Calculated properties

Compound  Symmetry  System  Functional  Remark  Static dielectric constant ε0  experiment
CsLuTe2  P63/mmc, no. 194  -  DFT-PBEsol  -  13.2  -
Ba2AuP  R3m, no. 160  -  N12  doubtful  15.9  -
ZnSiO3  Ibam, no. 72  ε = +2% along [001], all other strain components zero  DFT-PBEsol  -  5.7  -
SiO2  P42/mnm  on the lattice of GeO2  DFT-PBEsol  -  28.9  unstrained SiO2 (amorphous, fused silica): static permittivity = 4 (DC)
Cs2Ag2HfSe4  C222, no. 21  -  DFT-PBEsol  -  8.8  -
InPS2Se2  P1, no. 1  -  DFT-r2SCAN  -  9.0  -
Cs3Cl2Br  P-6m2, no. 187  +1.6% uniaxial deformation along [0001]  DFT-PBEsol  -  6.0  -
InAl3N4  Pm, no. 6  +2% equibiaxial strain in (001)  DFT-PBEsol  -  9.9  -
wurtzite AlP  P63mc, no. 186  -  DFT-PBEsol  -  10.6  AlP (zincblende, F-43m): static permittivity = 9.8
C12H30I4N2  C2/m, no. 12  at a pressure of 6 GPa  DFT-r2SCAN  -  5.9  -
K2CdGeO4  I-4  -  DFT-PBEsol  -  12.7  -
LiInTe2  I-42d  on the lattice of LiGaTe2  DFT-PBEsol  -  10.3  unstrained LiInTe2 (tetragonal, I-42d): static permittivity = 7.9